Calculated properties

Q: What does PBE give for TiSiN2O (No. 9)?
A: The theoretical smallest direct gap is 2.426 eV.